amorphous In-Ga-Zn oxide (In:Ga:Zn = 2:1:3), O atom (bonded to 2 In and 1 Ga; 2.96 Å from the defect) at interstitial H (charge -1; as H on metal; nearest metals Zn at 1.7 Å, In at 1.9 Å, Zn at 2.9 Å, Zn at 3.4 Å and Ga at 3.5 Å)
functional: LAK on r2SCAN geometries
remark: such values missed their lab check; a learned potential made the glass; usually not the lowest form at this charge; includes a lasting rearrangement of the glass
¹⁷O quadrupolar coupling constant C_Q: 4.15 MHz

a-GaZnO (Ga:Zn = 5:1), O atom (bonded to 2 Ga; 3.73 Å from the defect) at interstitial H (charge +1; as a hydroxyl; nearest metals Ga at 2.3 Å, Zn at 2.4 Å, Zn at 2.8 Å, Ga at 3.0 Å and Ga at 3.3 Å)
functional: HSE06 on r2SCAN geometries
remark: such values missed their lab check; a learned potential made the glass
¹⁷O quadrupolar coupling constant C_Q: 4.60 MHz

a-InZnO (In:Zn = 1:3), O atom (bonded to 2 In and 2 Zn; 3.30 Å from the defect) at an O vacancy (charge +2; the missing O was bonded to 1 In and 3 Zn; nearest metals Zn at 2.1 Å, Zn at 2.1 Å, In at 2.5 Å, Zn at 2.8 Å and In at 3.3 Å)
functional: LAK on r2SCAN geometries
remark: such values missed their lab check; a learned potential made the glass
¹⁷O quadrupolar coupling constant C_Q: -2.28 MHz

a-InGaO (In:Ga = 3:1), O atom (neighbours Ga at 1.86 Å (which has 3 O), In at 2.13 Å (5 O), In at 2.21 Å (5 O); 1.88 Å from the defect) at an O vacancy with one H 3.6 Å away (charge -1; as H on metal; the missing O was bonded to 3 In and 1 Ga; the metals nearest to the vacant site are Ga at 1.3 Å, In at 1.7 Å, In at 2.6 Å, In at 2.6 Å and In at 3.7 Å)
functional: LAK on r2SCAN geometries
remark: such values missed their lab check; a learned potential made the glass; metals trap two of the electrons, and in HSE06 such forms are almost never as stable as charge +1; the sign means little, as η is near 1
¹⁷O quadrupolar coupling constant C_Q: 3.71 MHz
ηQ: 0.95

amorphous indium gallium zinc oxide with an atomic ratio of In:Ga:Zn = 1:4:1, O atom (neighbours Ga at 1.83 Å (which has 4 O), Ga at 1.92 Å (5 O), In at 2.12 Å (6 O); 3.65 Å from the defect) at an O vacancy (charge 0; the missing O was bonded to 1 In and 2 Ga; nearest metals In at 1.2 Å, Ga at 1.6 Å, Ga at 3.2 Å, Ga at 3.3 Å and Ga at 3.4 Å)
functional: r2SCAN meta-GGA
remark: such values missed their lab check; a learned potential made the glass; includes a lasting rearrangement of the glass
¹⁷O quadrupolar coupling constant C_Q: 4.71 MHz
ηQ: 0.57

amorphous indium gallium zinc oxide with an atomic ratio of In:Ga:Zn = 3:2:1, O atom (bonded to 3 In and 1 Zn; 3.91 Å from the defect) at an O vacancy holding two H (charge +2; as one H on metal and a hydroxyl; the missing O was bonded to 1 In, 1 Ga and 1 Zn; nearest metals Zn at 1.9 Å, Ga at 1.9 Å, In at 2.3 Å, Ga at 3.3 Å and In at 3.7 Å)
functional: LAK on r2SCAN geometries
remark: such values missed their lab check; a learned potential made the glass; the sign means little, as η is near 1
¹⁷O quadrupolar coupling constant C_Q: 2.30 MHz

a-InZnO (In:Zn = 2:1), O atom (bonded to 1 In and 3 Zn; 3.13 Å from the defect) at an O vacancy (charge 0; the missing O was bonded to 1 In and 3 Zn; nearest metals Zn at 1.9 Å, In at 2.2 Å, Zn at 2.3 Å, Zn at 2.3 Å and In at 3.3 Å)
functional: r2SCAN meta-GGA
remark: such values missed their lab check; a learned potential made the glass; includes a lasting rearrangement of the glass
¹⁷O quadrupolar coupling constant C_Q: 2.68 MHz
ηQ: 0.31

amorphous indium gallium zinc oxide with an atomic ratio of In:Ga:Zn = 5:1:6, O atom (bonded to 3 In and 1 Zn; 3.97 Å from the defect) at interstitial H (charge +1; as a hydroxyl; nearest metals In at 2.5 Å, In at 2.6 Å, In at 2.7 Å, Ga at 2.7 Å and Zn at 3.0 Å)
functional: LAK on r2SCAN geometries
remark: such values missed their lab check; a learned potential made the glass
¹⁷O quadrupolar coupling constant C_Q: -2.24 MHz